First-principles data

According to LAK on r2SCAN geometries, an O atom (neighbours Ga at 1.94 Å (which has 4 O), Zn at 2.03 Å (5 O), Ga at 2.04 Å (5 O), Zn at 2.07 Å (4 O); 2.33 Å from the defect) at interstitial H (charge 0; as H on metal; nearest metals Zn at 1.7 Å, In at 2.1 Å, Ga at 2.7 Å, Zn at 2.8 Å and Ga at 3.0 Å) in a-InGaZnO4 (cooling rate 270 K/ps) (remark: a learned potential made the glass; the structure isn't a minimum in HSE06; this form is never the stable one in HSE06) has a contact hyperfine parameter for O-17 of -34.3 MHz, a smallest-magnitude ¹⁷O A-tensor principal component of -12.9 MHz, an intermediate-magnitude principal value of the ¹⁷O hyperfine tensor of -13.1 MHz and an oxygen-17 principal hyperfine parameter A of largest magnitude of -76.9 MHz.